Simulation summary

According to GGA-PBEsol, scheelite-type LuVO4 (I4_1/a) has a density of 7.139 g/cm³, a mean distance to the nearest neighbour of 1.822 Å, a lattice constant a of 4.962 Å, a lattice constant c of 10.95 Å and a mean distance from Lu to its 8 nearest neighbours of 2.310 Å. As measured, LuVO4 (zircon-type, I41/amd) has a density of 6.266 g/cm³ (single crystal, 296 K, X-ray density, single-crystal X-ray diffraction).

According to GGA-PBEsol, Ba2Sr2Hf3ZrO12 (P4mm) has a density of 7.426 g/cm³, a mean distance to the nearest neighbour of 2.230 Å, a lattice constant a of 5.854 Å, a lattice constant c of 8.278 Å, a mean distance from Hf to its 6 nearest neighbours of 2.067 Å and a mean distance from Zr to its 6 nearest neighbours of 2.076 Å.

At the GGA-PBEsol level, ZrGeO4 (F222) shows a density of 5.062 g/cm³, a mean distance to the nearest neighbour of 1.931 Å and a mean distance from Zr to its 6 nearest neighbours of 2.075 Å.

According to GGA-PBE, Li2HfO3 (C2/c) has a density of 6.553 g/cm³, a mean distance to the nearest neighbour of 2.066 Å, a lattice constant a of 5.439 Å, a lattice constant b of 8.996 Å, a lattice constant c of 5.409 Å and a β of the conventional cell of 113.0 °. In experiments on Li2HfO3 (Cc), the density is 6.54 g/cm³ (directly measured, not X-ray density).

At the GGA-PBE level, Ba4HfZrSn2O12 (I4/mmm) shows a density of 6.981 g/cm³, a mean distance to the nearest neighbour of 2.266 Å, a lattice constant a of 5.960 Å, a lattice constant c of 16.72 Å, a mean distance from Zr to its 6 nearest neighbours of 2.114 Å and a mean distance from Hf to its 6 nearest neighbours of 2.095 Å.

According to GGA-PBEsol, AlIn3Sb4 (P-43m) has a density of 5.371 g/cm³, a mean distance to the nearest neighbour of 2.738 Å, a lattice constant a of 6.426 Å and a mean distance from Sb to its 4 nearest neighbours of 2.784 Å.

At the GGA-PBE level, Ti2Co2SbAs (P-4m2) shows a density of 7.149 g/cm³, a mean distance to the nearest neighbour of 2.481 Å, a mean distance from Sb to its 4 nearest neighbours of 2.527 Å and a mean distance from As to its 4 nearest neighbours of 2.458 Å.

According to r2SCAN+D3(BJ), B4N2AsP (P1) has a density of 3.643 g/cm³, a mean distance to the nearest neighbour of 1.621 Å, a lattice constant a of 3.271 Å, a lattice constant b of 5.091 Å, a lattice constant c of 5.480 Å and a mean distance from P to its 4 nearest neighbours of 1.939 Å.

At the GGA-PBEsol level, Ga6AsP3N2 (P1) shows a density of 5.002 g/cm³, a mean distance to the nearest neighbour of 2.103 Å, a lattice constant a of 5.943 Å, a lattice constant b of 6.275 Å, a lattice constant c of 6.304 Å and a mean distance from P to its 4 nearest neighbours of 2.354 Å.

At the GGA-PBEsol level, Cs4HfZrI7Br5 (P1) shows a density of 4.841 g/cm³, a mean distance to the nearest neighbour of 2.988 Å, a lattice constant a of 7.934 Å, a lattice constant b of 7.941 Å, a lattice constant c of 13.65 Å and a mean distance from I to its nearest neighbour of 2.850 Å.

According to GGA-PBEsol, Sn3Si (P1) has a density of 5.873 g/cm³, a mean distance to the nearest neighbour of 2.615 Å, a lattice constant a of 6.376 Å, a lattice constant b of 6.531 Å, a lattice constant c of 6.661 Å and a mean distance from Si to its 4 nearest neighbours of 2.618 Å.

At the GGA-PBEsol level, Ti5NiBPb2 (Amm2) shows a density of 8.171 g/cm³, a mean distance to the nearest neighbour of 2.450 Å, a lattice constant a of 3.435 Å, a lattice constant b of 12.03 Å, a lattice constant c of 7.112 Å and a mean distance from Pb to its 9 nearest neighbours of 2.860 Å.

At the GGA-PBEsol level, EuAg3Au2 (Cmmm) shows a density of 11.89 g/cm³, a mean distance to the nearest neighbour of 2.841 Å, a lattice constant a of 5.552 Å, a lattice constant b of 9.551 Å, a lattice constant c of 4.580 Å and a mean distance from Au to its 6 nearest neighbours of 2.778 Å.

At the LDA level, Sn4Hf3GeN8 (Pm) shows a density of 8.014 g/cm³, a mean distance to the nearest neighbour of 2.015 Å, a lattice constant a of 5.340 Å, a lattice constant b of 5.838 Å, a lattice constant c of 7.943 Å and a β of the conventional cell of 90.53 °.

According to GGA-PBE, Cs4Ag2SbBi (Amm2) has a density of 4.981 g/cm³, a mean distance to the nearest neighbour of 3.348 Å, a lattice constant a of 7.063 Å, a lattice constant b of 11.84 Å, a lattice constant c of 8.595 Å and a mean distance from Cs to its 15 nearest neighbours of 4.285 Å.

According to GGA-PBEsol, InGa2Al3AsP5 (Cm) has a density of 3.637 g/cm³, a mean distance to the nearest neighbour of 2.382 Å, a lattice constant a of 14.60 Å, a lattice constant b of 3.925 Å, a lattice constant c of 9.352 Å and a β of the conventional cell of 105.7 °.

According to LDA, LaScTa2O8 (C2) has a density of 7.856 g/cm³, a mean distance to the nearest neighbour of 1.957 Å, a lattice constant a of 6.872 Å, a lattice constant b of 10.79 Å, a lattice constant c of 4.987 Å and a β of the conventional cell of 129.6 °.

According to r²SCAN, Sn3SiO8 (Immm) has a density of 6.435 g/cm³, a mean distance to the nearest neighbour of 1.901 Å, a lattice constant a of 6.151 Å, a lattice constant b of 6.546 Å, a lattice constant c of 6.565 Å and a mean distance from Sn to its 6 nearest neighbours of 2.055 Å.

According to GGA-PBE, Hf3Si3N8 (Imm2) has a density of 7.587 g/cm³, a mean distance to the nearest neighbour of 1.886 Å, a lattice constant a of 5.759 Å, a lattice constant b of 6.229 Å, a lattice constant c of 8.930 Å and a mean distance from Hf to its 4 nearest neighbours of 2.124 Å.

At the r2SCAN+D3(BJ) level, TeSe11 (C2) shows a density of 4.983 g/cm³, a mean distance to the nearest neighbour of 2.403 Å, a lattice constant a of 15.06 Å, a lattice constant b of 8.657 Å, a lattice constant c of 5.093 Å and a β of the conventional cell of 90.13 °.

At the GGA-PBEsol level, ZrTa3C4 (Pm-3m) shows a density of 12.52 g/cm³, a mean distance to the nearest neighbour of 2.245 Å, a lattice constant a of 4.490 Å, a mean distance from Zr to its 6 nearest neighbours of 2.245 Å and a mean distance from Ta to its 6 nearest neighbours of 2.245 Å.

According to GGA-PBEsol, rutile RuO2 has a density of 7.160 g/cm³, a lattice constant a of 4.466 Å, a lattice constant c of 3.094 Å and a mean distance from Ru to its 6 nearest neighbours of 1.960 Å. Measurements on RuO2 (P42/mnm) find a density of 6.97 g/cm³ (rutile) and a = 4.51, c = 3.11 Å (tetragonal).

At the r²SCAN level, Al3Ga3As4Sb2 (Cm) shows a density of 4.649 g/cm³, a mean distance to the nearest neighbour of 2.488 Å, a lattice constant a of 7.144 Å, a lattice constant b of 12.37 Å, a lattice constant c of 7.143 Å and a β of the conventional cell of 109.5 °.

According to GGA-PBEsol, PbCdSnSe3 (Cm) has a density of 7.261 g/cm³, a mean distance to the nearest neighbour of 2.893 Å, a lattice constant a of 18.23 Å, a lattice constant b of 4.178 Å, a lattice constant c of 8.337 Å and a β of the conventional cell of 103.5 °.

According to GGA-PBEsol, Hf2Zr2Si3GeO16 (P-4m2) has a density of 5.982 g/cm³, a mean distance to the nearest neighbour of 1.735 Å, a lattice constant a of 6.614 Å, a lattice constant c of 6.043 Å, a mean distance from Si to its 4 nearest neighbours of 1.636 Å and a mean distance from Ge to its 4 nearest neighbours of 1.736 Å.

According to GGA-PBE, BaPb2Ti3O9 (P3m1) has a density of 7.113 g/cm³, a mean distance to the nearest neighbour of 2.015 Å, a lattice constant a of 5.668 Å, a lattice constant c of 7.044 Å, a mean distance from Ba to its 12 nearest neighbours of 2.858 Å and a mean distance from Pb to its 12 nearest neighbours of 2.863 Å.

According to GGA-PBEsol, CsRbAgSbI6 (P4mm) has a density of 4.801 g/cm³, a mean distance to the nearest neighbour of 3.133 Å, a lattice constant a of 5.891 Å, a lattice constant c of 12.05 Å, a mean distance from Cs to its 12 nearest neighbours of 4.203 Å and a mean distance from Rb to its 12 nearest neighbours of 4.245 Å.

According to GGA-PBEsol, Ga6As3PSb2 (P1) has a density of 5.289 g/cm³, a mean distance to the nearest neighbour of 2.444 Å, a lattice constant a of 7.065 Å, a lattice constant b of 7.066 Å, a lattice constant c of 7.066 Å and a mean distance from As to its 4 nearest neighbours of 2.464 Å.

According to r²SCAN, Au4AsP5 (Cm) has a density of 8.613 g/cm³, a mean distance to the nearest neighbour of 2.276 Å, a lattice constant a of 5.911 Å, a lattice constant b of 14.55 Å, a lattice constant c of 4.809 Å and a β of the conventional cell of 108.4 °.

According to GGA-PBE, Mg3ZnO4 (Pm-3m) has a density of 4.296 g/cm³, a mean distance to the nearest neighbour of 2.138 Å, a lattice constant a of 4.276 Å, a mean distance from Mg to its 6 nearest neighbours of 2.138 Å and a mean distance from Zn to its 6 nearest neighbours of 2.138 Å.

According to GGA-PBE, HfTiZr2O8 (P1) has a density of 6.383 g/cm³, a mean distance to the nearest neighbour of 1.996 Å, a lattice constant a of 5.115 Å, a lattice constant b of 5.124 Å, a lattice constant c of 5.388 Å and a mean distance from Hf to its 7 nearest neighbours of 2.180 Å.

According to r²SCAN, NaLi3Cl4 (Pm-3m) has a density of 2.130 g/cm³, a mean distance to the nearest neighbour of 2.625 Å, a lattice constant a of 5.250 Å, a mean distance from Na to its 6 nearest neighbours of 2.625 Å and a mean distance from Li to its 6 nearest neighbours of 2.625 Å.